Crystal & Symmetry & Case & Functional & Magnetic moment [μ_B/atom] \\
\hline
MnP2SnSe6 & - & two-dimensional structure & r2SCAN & 0.5 \\
MoFeSi2 & P21 & (001) face, 9.4 Å film & PBEsol & 0.3 \\
CoSi2 & - & (110) film, about 9 Å thick, with Mo for the outermost Si & r2SCAN & 0.2 \\
Al2NiMn & P4/mmm & (110) face, 5.9 Å film & r2SCAN & 0.9 \\